WMo3S6Se2 [P3m1], neutral missing S atom (v_S) (site 3 of 6), 36-atom supercell, elemental reference states | PET-OMat-S+D3(BJ) (machine-learned potential) | E_f: 3.66 eV
TaW, (010) film, about 9 Å thick ({110} on the underlying cubic axes) | PBE | work function Φ: 4.77 eV
Sr3CrN3 [P63/m], (0001) surface, 5.3 Å film | PBE (remark: doubtful) | surface formation energy: 0.58 J m⁻²
SnSi5C6 [P3m1], neutral C vacancy (site 3 of 6), 48-atom cell, from the pure elements | PBE (remark: doubtful: it includes the strain energy of another functional's geometry) | E_f: 3.85 eV